## Ta$_3$MnRu$_4$ (001) surface (Pmmm), top layer MnRu, then Ta and, on the other side, top layer Ta, then Ru
r2SCAN results
mean E$_{surf}$: 2.34 J/m^2
directionally averaged mean tensile surface stress f: 3.3 N/m

## Ba$_3$Zn$_6$Si$_4$TeO$_{20}$ (110) surface (C2/m), top layer O, then Zn (out of ZnO) and O and, on the other side, top layer O (out of ZnO), then Te, O, ZnO and O
r2SCAN results
mean E$_{surf}$: 1.38 J/m^2
directionally averaged mean tensile surface stress f: 0.7 N/m

## Ge5Te4Se (I4/mmm), (1110) surface, ending in Ge4.5Te4Se (out of Ge5Te4Se) over Ge5Te4Se and, on the other side, ending in 0.5 Ge (out of Ge5Te4Se) over Ge5Te4Se
r²SCAN+rVV10 results
mean E$_{surf}$: 0.47 J/m^2
directionally averaged mean tensile surface stress f: 0.1 N/m

## Ca$_5$Al$_2$Bi$_6$ (120) surface (Pbam), top layer Ca, then CaBi and, on the other side, top layer CaBi, then 2 Bi
r²SCAN+rVV10 results
mean E$_{surf}$: 0.56 J/m^2
directionally averaged mean tensile surface stress f: 0.5 N/m

## MgPt$_7$Ge$_2$ (101) surface (I4/mmm), top layer half a plane of Pt, then Mg and, on the other side, top layer half a plane of Pt, then Pt and Ge
r2SCAN results
mean E$_{surf}$: 1.72 J/m^2
directionally averaged mean tensile surface stress f: 1.2 N/m

## La$_9$AlSn$_2$ (001) surface (P4/mmm), top layer 2 La, then LaAl and, on the other side, top layer LaSn, then 2 La and LaSn
r2SCAN results
mean E$_{surf}$: 0.77 J/m^2
directionally averaged mean tensile surface stress f: 1.4 N/m

## U2Ir2Sn (P4/mbm), (100) surface, ending in Sn over Ir and, on the other side, ending in Ir over U
r2SCAN results
mean E$_{surf}$: 1.42 J/m^2
directionally averaged mean tensile surface stress f: 1.2 N/m

## Rh$_2$CrSn (001) surface (I4/mmm), top layer CrSn, then 2 Rh and, on the other side, top layer 2 Rh, then CrSn
r2SCAN results
mean E$_{surf}$: 2.09 J/m^2
directionally averaged mean tensile surface stress f: 1.1 N/m

## MgCd$_3$Se$_4$ (210) surface (P$\bar{4}$3m), top layer half a plane of Cd, then half a plane of Se, Mg (out of MgCd) and 2 Se and, on the other side, top layer Cd (out of MgCd), then half a plane of Se, half a plane of Cd and 2 Se
r²SCAN+rVV10 results
mean E$_{surf}$: 0.59 J/m^2
directionally averaged mean tensile surface stress f: 0.1 N/m

## Zr5MnSb3 (P-62m), (0001) surface, ending in 2 Zr over Mn and, on the other side, ending in Zr3Sb3 over 2 Zr
r2SCAN results
mean E$_{surf}$: 1.30 J/m^2
directionally averaged mean tensile surface stress f: 1.8 N/m

## CaLa$_5$Y$_6$ (110) surface (C2/m), top layer Ca, then Y and, on the other side, top layer Y, then La, Y and La
r2SCAN results
mean E$_{surf}$: 0.93 J/m^2
directionally averaged mean tensile surface stress f: 0.8 N/m

## MAX-phase Ti$_2$GaN (10$\bar{1}$0) surface, top layer Ti$_2$Ga, then Ti$_2$Ga and, on the other side, top layer 2 N, then Ti$_2$Ga
r2SCAN results
mean E$_{surf}$: 2.37 J/m^2
directionally averaged mean tensile surface stress f: 0.3 N/m

## CaAgP (P-62m), (11-20) surface, ending in Ag over 2 Ag and, on the other side, ending in 2 Ca over Ca
r2SCAN results
mean E$_{surf}$: 1.13 J/m^2
directionally averaged mean tensile surface stress f: 0.6 N/m

## Sc$_4$InAl$_3$ (110) surface (Pmma), top layer Sc$_2$InAl, then Sc$_2$Al$_2$ and, on the other side, top layer Sc$_2$Al$_2$, then Sc$_2$InAl
r2SCAN results
mean E$_{surf}$: 1.39 J/m^2
directionally averaged mean tensile surface stress f: 1.1 N/m

## HfAuGa (10$\bar{1}$1) surface (P$\bar{6}$m2), top layer Ga, then Hf and, on the other side, top layer Au, then Hf
r2SCAN results
mean E$_{surf}$: 1.80 J/m^2
directionally averaged mean tensile surface stress f: 1.0 N/m

## YHfAu$_4$ (001) surface (P4/mmm), top layer Au, then Hf and, on the other side, top layer Au, then Y
r2SCAN results
mean E$_{surf}$: 1.59 J/m^2
directionally averaged mean tensile surface stress f: 2.1 N/m

## HfVGe (101) surface (I4/mmm), top layer Ge, then V and, on the other side, top layer Hf, then V
r2SCAN results
mean E$_{surf}$: 2.62 J/m^2
directionally averaged mean tensile surface stress f: 2.3 N/m

## LaCoB3O7 (Cmme), (021) surface, ending in O over 2 Co and, on the other side, ending in BO3 over B
r²SCAN+U results
mean E$_{surf}$: 1.28 J/m^2
onset of empty surface states below the bulk CB edge: 0.39 eV
directionally averaged mean tensile surface stress f: 0.3 N/m

## In4Sn3O12 (P1), (01-1) surface, ending in O over O, 2 O and O and, on the other side, ending in 2 O over O, 2 O and InO
r2SCAN results
mean E$_{surf}$: 1.06 J/m^2
filled surface-state level above E$_v$: 0.61 eV
directionally averaged mean tensile surface stress f: 3.4 N/m

## Mo$_2$MnB$_2$ (110) surface (P4/mbm), top layer half a plane of B, then Mo and, on the other side, top layer half a plane of B, then Mo$_2$B$_2$
r2SCAN results
mean E$_{surf}$: 3.43 J/m^2
directionally averaged mean tensile surface stress f: 2.7 N/m

## Ti$_2$Pt$_2$GaSb (112) surface (I$\bar{4}$2d), top layer Ti, then Ti and 2 Pt and, on the other side, top layer GaSb, then 2 Pt
r2SCAN results
mean E$_{surf}$: 1.58 J/m^2
directionally averaged mean tensile surface stress f: 0.1 N/m

## Mn$_3$Co (101) surface (I4/mmm), top layer Mn, then Mn, Mn and Co and, on the other side, top layer Mn, then Mn and Co
r2SCAN results
mean E$_{surf}$: 2.20 J/m^2
directionally averaged mean tensile surface stress f: 1.7 N/m

## AgMgF$_3$ (01$\bar{1}$2) surface (R$\bar{3}$c), top layer F, then Mg and, on the other side, top layer AgF, then F
r2SCAN results
mean E$_{surf}$: 0.64 J/m^2
filled surface-state level above E$_v$: 0.21 eV
directionally averaged mean tensile surface stress f: 1.1 N/m

## Sc$_2$RuAg$_3$ (100) surface (P4/mmm), top layer Sc$_2$Ag, then RuAg$_2$ and, on the other side, top layer RuAg$_2$, then Sc$_2$Ag
r2SCAN results
mean E$_{surf}$: 1.66 J/m^2
directionally averaged mean tensile surface stress f: 1.6 N/m